- orthorhombic rubidium peroxide (Rb<sub>2</sub>O<sub>2</sub>) (#71): HSE06 hybrid DFT calculated least direct gap 3.47 eV
- YBi3O4S2 (Pm): HSE06 hybrid DFT calculated least direct gap 2.43 eV
- triclinic Cs<sub>3</sub>Na<sub>2</sub>O<sub>5</sub>Ta (#2): HSE06 hybrid DFT calculated least direct gap 4.20 eV, calculated band gap with spin-orbit coupling 4.16 eV
- trigonal Br<sub>2</sub>CSc<sub>2</sub> (#164): HSE06 hybrid DFT calculated least direct gap 2.02 eV
- monoclinic bismuth oxyiodate (BiO(IO<sub>3</sub>)) (#4): HSE06 hybrid DFT calculated least direct gap 4.36 eV
- orthorhombic K<sub>2</sub>PdSb<sub>2</sub> (#63): HSE06 hybrid DFT calculated least direct gap 1.45 eV, calculated band gap with spin-orbit coupling 1.20 eV
- tetragonal barium tetrafluoroborate (Ba(BF<sub>4</sub>)<sub>2</sub>) (#87): HSE06 hybrid DFT calculated least direct gap 10.11 eV
- CsRbSeO4 (P3m1): r2SCAN meta-GGA calculated least direct gap 4.79 eV